Computed values

r2SCAN+rVV10 gives a (111)-oriented In₆ZrCe surface (P4/mmm, #123) a surface energy of 1.04 J m-2.
r2SCAN+U+rVV10 gives the (310) surface plane of nickel metavanadate (NiV₂O₆) (C2/c, #15) a surface energy of 0.74 J m-2.
r2SCAN gives a (010)-oriented ZrZnN₂ surface (Pna2₁, #33) a surface energy of 1.63 J m-2.
r2SCAN gives the (20-1) surface of Sc2Zr (C2/m) a surface energy of 1.46 J m-2.
r2SCAN predicts that a (101)-oriented AuIr₁₇La₂₇ surface (P1, #1) has a surface energy of 0.78 J m-2.
r2SCAN gives a (11̄1)-oriented PdZn₂₄Ca₇O₃₂ surface (P1, #1) a surface energy of 0.84 J m-2.
r2SCAN gives a (213̄0)-oriented SnZrCu₂ surface (P6₃/mmc, #194) a surface energy of 1.54 J m-2.
r2SCAN gives the (10-11) surface of Ta2Mn3Ru (P63/mmc) a surface energy of 2.68 J m-2.
r2SCAN gives a (110)-oriented Zr₂HfN surface (C222₁, #20) a surface energy of 2.06 J m-2.
r2SCAN gives a (111)-oriented MoCa₃O₆ surface (P2₁/c, #14) a surface energy of 1.03 J m-2.
r2SCAN+rVV10 gives the (110) surface of CuHg2InSe4 (I-42m) a surface energy of 0.43 J m-2.
r2SCAN predicts that a (001)-oriented CdCu₂SiSe₃S surface (Cm, #8) has a surface energy of 0.31 J m-2.
r2SCAN+rVV10 gives a (101̄0)-oriented 312 MAX phase Ti₃GeC₂ surface a surface energy of 2.29 J m-2.
r2SCAN gives a (010)-oriented Ni₁₃Co₃ surface (Amm2, #38) a surface energy of 2.11 J m-2.
r2SCAN gives the (110) surface of MnP4 (Cc) (no spin) (remark: may be polar) a surface energy of 1.39 J m-2.
r2SCAN predicts that a (103)-oriented Co₂LaGe₂ surface (I4/mmm, #139) has a surface energy of 1.14 J m-2.
r2SCAN gives a (102)-oriented CdAg₂GeTe₄ surface (I4̄, #82) a surface energy of 0.32 J m-2.
r2SCAN gives the (100) surface of Mg3ZnGa8Sn4N16 (I-4m2) a surface energy of 1.86 J m-2.
r2SCAN predicts that a (110)-oriented Zn₇Hg₈CuO₁₆ surface (C2/m, #12) has a surface energy of 0.79 J m-2.
PBEsol gives a (100)-oriented Mn₃Ni₂O₈ surface (C2/m, #12) a surface energy of 0.53 J m-2.
r2SCAN gives a (121)-oriented IrTa₄ surface (I4/m, #87) a surface energy of 2.68 J m-2.
r2SCAN gives a (210)-oriented AlCu₃S₄ surface (P4̄3m, #215) a surface energy of 0.69 J m-2.
r2SCAN+rVV10 predicts that a (015)-oriented Fe₄Zr₃Si₄ surface (Immm, #71) has a surface energy of 2.33 J m-2.
r2SCAN gives a (100)-oriented Ga₂Mg₃Ge₃ surface (Pnma, #62) a surface energy of 0.74 J m-2.
r2SCAN predicts that a (100)-oriented Al₈In₃Sb₁₂As surface (P1, #1) (remark: may be polar) has a surface energy of 0.57 J m-2.
r2SCAN+rVV10 gives a (101̄2)-oriented Pb₃Sc₅ surface (P6₃/mcm, #193) a surface energy of 1.26 J m-2.
r2SCAN gives the (201) surface of MgPd6Sb (P4/mmm) a surface energy of 1.25 J m-2.
r2SCAN gives a (001)-oriented MnW₁₅B₁₆ surface (C2, #5) a surface energy of 2.80 J m-2.
r2SCAN+D4 predicts that the (11-20) surface of 3R-NbS2 (R3m) has a surface energy of 1.33 J m-2.
r2SCAN predicts that the (30-31) surface of CaNi6Ge4 (P-6m2) (no spin) has a surface energy of 1.42 J m-2.
r2SCAN predicts that a (211)-oriented CdAg₂Lu surface (Fm3̄m, #225) has a surface energy of 1.20 J m-2.
r2SCAN+rVV10 predicts that a (011)-oriented MoV₂Ti surface (Immm, #71) has a surface energy of 2.75 J m-2.